Calculated properties

Ba₂TeSe in R3̄m by r2SCAN+rVV10 → √⟨u_c²⟩ of Ba at 298 K 0.109 Å, root-mean-square displacement of barium perpendicular to the c axis at 298 K 0.109 Å, √⟨u_c²⟩ of Te at 298 K 0.109 Å, root-mean-square displacement of tellurium perpendicular to the c axis at 298 K 0.111 Å, √⟨u_c²⟩ of Se at 298 K 0.113 Å, root-mean-square displacement of selenium perpendicular to the c axis at 298 K 0.111 Å
Sc2V3O8 in P-1 by r2SCAN+U → O a-axis RMS displacement at 298 K 0.072 Å, √⟨u_b²⟩ of O at 298 K 0.077 Å, √⟨u_c²⟩ of O at 298 K 0.071 Å
VUO₅ in Pbcm by r2SCAN+U → O a-axis RMS displacement at 298 K 0.100 Å, √⟨u_b²⟩ of O at 298 K 0.091 Å, √⟨u_c²⟩ of O at 298 K 0.095 Å
Sr₅P₄ in Cmce by r2SCAN+rVV10 → Sr a-axis RMS displacement at 298 K 0.097 Å, √⟨u_b²⟩ of Sr at 298 K 0.107 Å, √⟨u_c²⟩ of Sr at 298 K 0.102 Å, P a-axis RMS displacement at 298 K 0.098 Å, √⟨u_b²⟩ of P at 298 K 0.099 Å, √⟨u_c²⟩ of P at 298 K 0.101 Å
SbSe in P3̄m1 by r2SCAN+rVV10 → √⟨u_c²⟩ of Sb at 298 K 0.188 Å, root-mean-square displacement of antimony perpendicular to the c axis at 298 K 0.117 Å, √⟨u_c²⟩ of Se at 298 K 0.152 Å, root-mean-square displacement of selenium perpendicular to the c axis at 298 K 0.103 Å
RuTmSr₂O₆ in P2₁/c by r2SCAN → Sr a-axis RMS displacement at 298 K 0.085 Å, √⟨u_b²⟩ of Sr at 298 K 0.090 Å, √⟨u_c²⟩ of Sr at 298 K 0.086 Å, Tm a-axis RMS displacement at 298 K 0.059 Å, √⟨u_b²⟩ of Tm at 298 K 0.059 Å, √⟨u_c²⟩ of Tm at 298 K 0.060 Å
CaSr₃S₄ in P4/mmm by r2SCAN+rVV10 → √⟨u_c²⟩ of Sr at 298 K 0.090 Å, root-mean-square displacement of strontium perpendicular to the c axis at 298 K 0.087 Å, √⟨u_c²⟩ of Ca at 298 K 0.091 Å, root-mean-square displacement of calcium perpendicular to the c axis at 298 K 0.105 Å, √⟨u_c²⟩ of S at 298 K 0.091 Å, root-mean-square displacement of sulfur perpendicular to the c axis at 298 K 0.092 Å
CuAl5Te8 in C2 by r2SCAN+rVV10 → Cu a-axis RMS displacement at 298 K 0.135 Å, √⟨u_b²⟩ of Cu at 298 K 0.134 Å, √⟨u_c²⟩ of Cu at 298 K 0.134 Å, Al a-axis RMS displacement at 298 K 0.113 Å, √⟨u_b²⟩ of Al at 298 K 0.111 Å, √⟨u_c²⟩ of Al at 298 K 0.112 Å
PdHo₂BaO₅ in P4/mbm by r2SCAN → √⟨u_c²⟩ of Ba at 298 K 0.088 Å, root-mean-square displacement of barium perpendicular to the c axis at 298 K 0.077 Å, √⟨u_c²⟩ of Ho at 298 K 0.065 Å, root-mean-square displacement of holmium perpendicular to the c axis at 298 K 0.064 Å, √⟨u_c²⟩ of Pd at 298 K 0.050 Å, root-mean-square displacement of palladium perpendicular to the c axis at 298 K 0.061 Å
euclase (BeAlSiO₅H) by r2SCAN → O a-axis RMS displacement at 298 K 0.069 Å, √⟨u_b²⟩ of O at 298 K 0.068 Å, √⟨u_c²⟩ of O at 298 K 0.067 Å
NaCaAsO4 in Pnma by r2SCAN → As a-axis RMS displacement at 298 K 0.077 Å, √⟨u_b²⟩ of As at 298 K 0.080 Å, √⟨u_c²⟩ of As at 298 K 0.073 Å, O a-axis RMS displacement at 298 K 0.101 Å, √⟨u_b²⟩ of O at 298 K 0.102 Å, √⟨u_c²⟩ of O at 298 K 0.095 Å
Na₂NiV₂O₄F₆·2H₂O in P2₁/c by r2SCAN+U → V a-axis RMS displacement at 298 K 0.079 Å, √⟨u_b²⟩ of V at 298 K 0.083 Å, √⟨u_c²⟩ of V at 298 K 0.093 Å, O a-axis RMS displacement at 298 K 0.110 Å, √⟨u_b²⟩ of O at 298 K 0.118 Å, √⟨u_c²⟩ of O at 298 K 0.125 Å
alpha-Ta₂SrO₆ by r2SCAN → O a-axis RMS displacement at 298 K 0.079 Å, √⟨u_b²⟩ of O at 298 K 0.074 Å, √⟨u_c²⟩ of O at 298 K 0.078 Å
SnGa₂SrO₆ in R3̄ by r2SCAN → √⟨u_c²⟩ of Sr at 298 K 0.071 Å, root-mean-square displacement of strontium perpendicular to the c axis at 298 K 0.101 Å, √⟨u_c²⟩ of Ga at 298 K 0.082 Å, root-mean-square displacement of gallium perpendicular to the c axis at 298 K 0.060 Å, √⟨u_c²⟩ of Sn at 298 K 0.082 Å, root-mean-square displacement of tin perpendicular to the c axis at 298 K 0.054 Å
Ta₂Ca₃O₈ in Cmce by r2SCAN → Ca a-axis RMS displacement at 298 K 0.077 Å, √⟨u_b²⟩ of Ca at 298 K 0.094 Å, √⟨u_c²⟩ of Ca at 298 K 0.086 Å, Ta a-axis RMS displacement at 298 K 0.079 Å, √⟨u_b²⟩ of Ta at 298 K 0.069 Å, √⟨u_c²⟩ of Ta at 298 K 0.072 Å
AuCuF₅ in C2/c by r2SCAN+rVV10 → F a-axis RMS displacement at 298 K 0.162 Å, √⟨u_b²⟩ of F at 298 K 0.140 Å, √⟨u_c²⟩ of F at 298 K 0.137 Å